With DFT-r2SCAN, we obtain for a substitutional Si atom adjacent to a H interstitial in Ge (at the measured lattice, charge +1, C3v symmetry, atom: the defect's H, with 1 Si and 1 Ge as neighbours) an angle at the hydrogen atom between its bonds to Si and Ge of 179 deg.